DFT results

Crystal	Space group	Functional	Remark	V/N [Å3/atom]
In2AlGa5Te4S4	Cm	HSE06+D3	-	27
SrIn8	I4/mmm	r2SCAN	-	28
LaNi4Zn2	I4/mmm	MACE-MPA-0 (machine-learned potential)	-	15
Cs2MgSi	Cmcm	r2SCAN	-	42
Sc4IrCo2	R-3m	PET-OMat-S (machine-learned potential)	-	18
Cd2ZnSe3	Imm2	HSE06	-	27
MgZn5Se4Te2	P31m	PET-OMAD-S (machine-learned potential)	-	25
MgPt4NiPd3	Fmm2	HSE06	doubtful	15